Q: What does r²SCAN+SOC give for positive charge carriers (holes) in BaScS2F (#123)?
A: The S at carrier concentration 1e+18 cm⁻³ and T = 900 K is 640 μV/K, the S at carrier concentration 1e+19 cm⁻³ and T = 900 K is 443 μV/K, the S at carrier concentration 1e+20 cm⁻³ and T = 900 K is 257 μV/K and the S at carrier concentration 1e+21 cm⁻³ and T = 900 K is 132 μV/K.

Q: What does r²SCAN+U give for yttrium molybdenum oxide (Y3MoO6) (#148) (temperature: 300 K)?
A: The lattice thermal conductivity κL in the a direction is 16 W/m·K, the phonon thermal conductivity along b is 16 W/m·K and the LTC along the c-axis is 14 W/m·K.